At the MS0 level, tetragonal Sn1 V2 (#139) shows a density of states within about 0.2 eV of the Fermi level of 0.638 states/eV per atom and a mean Fermi velocity of 3.239 10⁵ m/s.
According to r²SCAN+D3(BJ)-ATM, the (10-11) surface of Hf2CN4 (P-3m1) (5.7 Å film) has a calculated smallest direct gap of 3.260 eV.
According to WC, a Pb-on-In substitution (site 3 of 3) in tetragonal Au2 In3 Sb1 (#115) (Pb doping level: 16.7%) has a density of states within about 0.4 eV of the Fermi level of 0.380 states/eV per atom.
According to optPBE-vdW, tetragonal H4 N2 Sr1(001) (#141) (5.5-Å-thick slab) has a calculated smallest direct gap of 1.839 eV.